Computed values

According to r²SCAN+rVV10, Cd substituting for Sn in RhSn2 [I4/mcm] (1 in 16) (remark: doubtful) has a substitution energy of 0.3 eV.